We ran B2GP-PLYP-D3(BJ)//ωB97X-D3(BJ) on gaseous SbH (name: antimony monohydride) (remark: not checked against measurements) and found that its first vertical ionization energy is 8.58 eV, its adiabatic ionization energy (AIE) is 8.58 eV, its VEA is 1.16 eV, its AEA is 1.17 eV and its vertical detachment energy of the anion is 1.16 eV.

We ran CCSD(T)//PBE0-D3(BJ) on the gas-phase reaction Al(CH3CH(CH2)CH3)2Cp → AlH(CH3CH(CH2)CH3)Cp + CH3C(CH2)CH3 (remark: the same calculation in ωB97M-V missed its lab check on main-group barriers) and found that its activation enthalpy at 298 K (one step) is 137.6 kJ mol⁻¹.

We ran DFT-r2SCAN on the Y adatom on Al-terminated D019 Al3Y(10-11) (unreconstructed surface, lowest-energy termination) (remark: this method missed its lab check on pure metals' adatoms; its lowest form is Y on Al's site plus Al adatom; a lower path may exist; uses lower magnetic states in which it wasn't relaxed; this ideal face wouldn't be stable in equilibrium) and found that its E$_{m⊥}$, migration barrier perpendicular to the [010] direction is 1.37 eV, its activation energy Q for diffusion transverse to [010], formation plus migration, at exact stoichiometry and 300 °C is 2.85 eV and its saddle-point energy for migration across [010] relative to the path's lowest metastable state is 0.98 eV.

When the reaction PH3(g) → PH2* + H* (dissociative adsorption) at the two atoms of one dimer (bare Si and bare Si) on clean Si(001)-2×1, with one Ge atom just under the site (2.36 nm² cell) is calculated with r2SCAN+rVV10 (remark: this method missed its lab check on barriers), the activation barrier from the adsorbed state is 0.71 eV, the ΔE‡ measured from the infinitely separated reactants is -0.60 eV and the energy barrier of the reverse step is 1.80 eV.

When the aqueous equilibrium [Ru(C3H4N2)(H2O)5]²⁺ ⇌ [Ru(C3H4N2)(OH)(H2O)4]⁺ + H⁺ (ligand, in any protonation state: pyrazole) is calculated with LC-ωPBE-D3(BJ)/SMD//B3LYP-D4 with no outer waters and a literature proton hydration energy (remark: the same calculation in ωB97M-V/SMD missed its lab check; the method's mean absolute error on like measurements is 4.1 log units), the pK_a at 25 °C is 11.5.

We ran RPBE//rev-vdW-DF2 on cyclo[C(CHCH)CHCHCHCHCH]* + O* → cyclo[C(CHC)CHCHCHCHCH]* + OH* on Ru(10-11) and found that its E$_a$ relative to separately adsorbed reactants is 1.37 eV.

We ran HSE06 ΔSCF on r2SCAN+rVV10 geometries on an O atom (in a molecule with no bond to the surface; bonded to C and Hf) of intact adsorbed Hf(MeCp)2Me(OMe) on CH$_3$-functionalized a-SiO$_2$ with 4.1 Si-CH$_3$ sites per nm² (areal coverage of 0.69 per square nanometer) (remark: its lab check passed, but had no case like this; one small patch, and a learned potential made the glass) and found that its O 1s binding energy (referenced to the vacuum level of the adsorbate-free surface, calibrated to one measured line) is 535.57 eV and its binding energy offset of the oxygen 1s photoemission peak from the substrate's own peak is -1.70 eV.

We ran r2SCAN ΔSCF on r2SCAN+rVV10 geometries on an F atom (in F3S; bonded to S; one of 3 alike) of reacted SF6 (split into F3S (on Ru), 2 × F (on Al and Ru) and F (on Al)) on bare, unpassivated (110) RuAl (areal coverage of 1.00 per square nanometer) (remark: its lab check passed, but had no case like this; other products may be lower) and found that its F 1s BE (vs. E$_F$, one-point calibration to experiment) is 685.96 eV.

When an AbA-BcB-CbC-stacked MoS$_2$/WS$_2$/MoS$_2$ heterotrilayer (bottom layer first) (stacking sequence read from the bottom up, capital letters denote anions, lattice-matched by strain) is calculated with r2SCAN+rVV10 (remark: not checked against measurements), the a-axis lattice constant is 3.172 Å, the isotropic in-plane strain imposed on the MoS$_2$ layer is 0.02 %, the isotropic in-plane strain imposed on the WS$_2$ layer is -0.04 %, the interlayer binding energy per interface is 22.03 meV/Å^2, the electrostatic potential jump from the vacuum below to the vacuum above is -54.0 mV and the vertical electric polarisation P_2D (upwards taken as positive) is -0.478 pC/m.

When gaseous Pt(OAc) (name: (acetato)platinum) is calculated with ωB97M-V without VV10//ωB97X-D3(BJ), the net dipole moment is 0.56 D.

When Se_As at the (111) CTB in boron arsenide (F-43m) (rotation twin, charge state +1, relative to the same bulk site on the lower-energy side of the polar boundary) is calculated with HSE06 on r2SCAN geometries (VASP) (remark: not checked against measurements; uncertain by about 0.005 eV from the potential step across the fault), the site energy at 1.1 Å from the fault center toward the cation face (hexagonal stacking) is 0.022 eV, the relative energy of the site in a cubic-stacked layer 1.7 Å from the fault centre towards the anion-terminated face is 0.004 eV and the relative energy of the site in a cubic-stacked layer 4.5 Å from the fault centre towards the anion-terminated face is -0.003 eV.

We ran transition-state theory on rev-vdW-DF2//r2SCAN+rVV10 on the reaction HfCp(NMe2)3 → C11H22HfN3* + H* (by C-H scission; HfCp(NMe2)3 = (cyclopentadienyl)tris(dimethylamido)hafnium) at a full inhibitor layer of acetylacetone (enol) (bound by Hacac → C5H7O2* + ½ H2; 2.7 per nm²) on W(110) (clean surface) (A = 1.48 nm², P = 10 Pa) (remark: not checked against measurements; a product has no bond to the surface, and might desorb; assumes that the H is carried off; with estimated vibrations) and found that its log10(net TOF / s⁻¹) at 150 °C, without competing reactions is -26.2, its log10(net TOF / s⁻¹) at 250 °C, without competing reactions is -22.5 and its log10(net TOF / s⁻¹) at 350 °C, without competing reactions is -20.0.

When 4H-SiC:Sn (P63mc, [Sn] = 1.3×10²¹ cm⁻³, 2.78% of C sites) (neutral dopant in a periodic supercell, hexagonal site with 4 Si neighbors, undoped r2SCAN lattice parameters, 3m site symmetry, without SOC) is calculated with DFT-r2SCAN (remark: not checked against measurements; another form is close in energy, and other methods may prefer it; the valence band edge is ill-defined), the calculated mean energy of the third-lowest impurity band in the gap (above the valence band edge) is 1.06 eV, the calculated bottom of the third-lowest impurity band in the gap (above the valence band edge) is 0.700 eV, the calculated top of the third-lowest impurity band in the gap (above the valence band edge) is 1.35 eV, the filling of the third-lowest impurity band in the gap is 100 %, the share on Sn of the third-lowest impurity band in the gap is 33 % and the share on Sn's neighbors of the third-lowest impurity band in the gap is 20 %.

When the reaction O-H* + Ru(tmm)(CO)3 → O-Ru(CO)3(tmm·H)* (Ru(tmm)(CO)3 = tricarbonyl(trimethylenemethane)ruthenium) on amorphous MoO$_3$ slab with a surface OH density of 4.1 per nm², modeling the native oxide on molybdenum (A = 1.46 nm², P = 10 Pa) is calculated with transition-state theory on HSE06-D3(BJ)//r2SCAN+rVV10 (remark: r2SCAN+rVV10 missed its lab check on sticking probabilities; one patch of a glass that a learned potential made), the Arrhenius activation energy for reaction from the adsorbed state (250 °C) is 0.61 eV, the log10 of the rate constant from the adsorbed state in s⁻¹ at 250 °C is 7.0, the common logarithm of the rate coefficient for the reverse process (per second) at 250 °C is 0.9 and the log10 of the forward rate per site in s⁻¹ at 250 °C, ignoring the reverse reaction is -0.2.

When an O atom (bonded to 2 In and 2 Zn; 3.19 Å from the defect) at an O vacancy holding two H (charge 0; as two H on metals; the missing O was bonded to 3 In; nearest metals In at 2.0 Å, In at 2.3 Å, In at 2.8 Å, Zn at 3.5 Å and Zn at 3.6 Å) in amorphous In-Zn oxide (In:Zn = 1:5) is calculated with DFT-r2SCAN (remark: such values missed their lab check; a learned potential made the glass), the C_Q (e²qQ/h) of ¹⁷O is 1.74 MHz and the asymmetry parameter η of the electric field gradient tensor is 0.77.

We ran DFT-r2SCAN on an In atom (bonded to 5 O; 3.81 Å from the defect) at an O vacancy (charge +2; the missing O was bonded to 3 In and 1 Zn; nearest metals In at 2.4 Å, Zn at 2.5 Å, In at 2.6 Å, In at 2.6 Å and In at 3.4 Å) in amorphous In-Ga-Zn oxide (In:Ga:Zn = 2:1:1) (remark: not checked against measurements; a learned potential made the glass; without the cell's charged background, about 0.2 eV higher per unit of positive charge; with the core hole its sign may differ) and found that its initial-state In 1s binding energy relative to the average for indium in the defect-free film is 0.04 eV and its defect-induced initial-state shift in the In 1s binding energy of the same atom is -0.03 eV.

We ran HSE06 on r2SCAN geometries on an In atom (bonded to 4 O and 1 H; to 5 O without the defect; 1.99 Å from the defect) at an O vacancy holding one H (charge +1; as H on metal; the missing O was bonded to 3 In; nearest metals In at 2.1 Å, In at 2.1 Å, In at 2.1 Å, Ga at 3.5 Å and In at 3.8 Å) in amorphous indium gallium zinc oxide with an atomic ratio of In:Ga:Zn = 3:1:1 (remark: such values missed their lab check, which had only other elements; a learned potential made the glass) and found that its ¹¹⁵In quadrupolar coupling constant C_Q is -126 MHz.

We ran r2SCAN-D4//ωB97X-D3(BJ) on the gas-phase ion-pair formation e⁻ + WF5(SMe) → WF4(SMe)⁺ + F⁻ + e⁻ (remark: not checked against measurements) and found that its reaction threshold energy from thermochemistry at 0 K is 9.37 eV.

When the gas-phase dissociation BiF5 → BiF4 + F is calculated with PBE0-D3(BJ)//ωB97X-D3(BJ) (remark: not checked against measurements), the bond strength (BDE, 0 K) is 2.32 eV.

We ran RPBE//r2SCAN+rVV10 on H2 adsorbed on a full inhibitor layer of chlorotrimethylsilane (bound by SiMe3Cl → SiC3H9* + Cl*; 2.0 per nm²) on Mo(110) (clean surface) (1.54 nm² supercell) (remark: r2SCAN+rVV10 missed its lab check on layers' densities and losses) and found that its energy of molecular adsorption, with negative values meaning bound is 0.10 eV.

When an ordered monolayer of the thiol C11H24S (R-SH → RS* + H*, R = undecyl, H* on a surface anion) on pristine (111) face of Cu$_2$O (surface density 3.23 molecules per nm², 1 in each cell) is calculated with rev-vdW-DF2 (remark: a non-stoichiometric surface may be more stable; includes a rearrangement of the surface), the number of gauche dihedrals in the tail chains is 0 per cell, the avg. no. of bonds to substrate is 2 per molecule and the average adsorbate–substrate bond length d(S–Cu) is 2.17 Å.

We ran r2SCAN on HSE06 geometries on an aluminum-on-lanthanum substitution in hexagonal lanthanum oxide (P-3m1) (charge -1, spin 1/2, about Cs symmetry, nucleus: La with 7 O at 2.34 to 2.88 Å, 3.74 Å from the atom with the most spin) (remark: the cell is far too small for this state) and found that its net spin within the atom's Voronoi cell is 0.104 electrons.

We ran HISS on an interstitial O2 molecule in amorphous In-Ga-Zn oxide (In:Ga:Zn = 5:1:6) (at a site beside a void where it rests at charge 0 as a triplet O2 molecule, with O bonded to Zn at 2.33 Å, and O bonded to In at 2.56 Å) (remark: a learned potential made the glass; not checked against measurements, and a related check on crystals missed; one site in one model; includes a lasting rearrangement of the glass) and found that its effective electron–electron correlation energy U is 0.21 eV.

We ran CCSD(T)//PBE0-D3(BJ) on the gas-phase reaction SnBr4 → SnBr3 + Br and found that its bond dissociation enthalpy at 298 K is 289.8 kJ mol⁻¹.